TaIrO4 (Cmmm) / r²SCAN / DOS within ~0.2 eV of EF 0.189 states/eV per atom
SnSi2CGe2 (Cm) / RPBE / DOS within ~0.2 eV of EF 0.141 states/eV per atom
LaZnSbSe (P4/nmm) / LDA (VWN) (remark: doubtful) / DOS within ~0.2 eV of EF 0.191 states/eV per atom
TiCoCuAl (P4mm), biaxially strained by +0.8% in the (001) plane / vdW-DF-cx / DOS within ~0.2 eV of EF 0.706 states/eV per atom / average vF 3.030 10⁵ m/s
InCuSnBi (P3m1) / PBEsol / DOS within ~0.2 eV of EF 0.502 states/eV per atom
ordered Ge0.5Sn0.5TaC (P3m1) / LDA / DOS within ~0.2 eV of EF 0.538 states/eV per atom
K2AgMnF6 (Fm-3m) / PBEsol / DOS within ~0.2 eV of EF 0.219 states/eV per atom / DOS spin polarization near EF 100 % / highest spin moment of any atom 3.758 Bohr magnetons
MoReS4 (P-6m2) / WC / DOS within ~0.2 eV of EF 0.560 states/eV per atom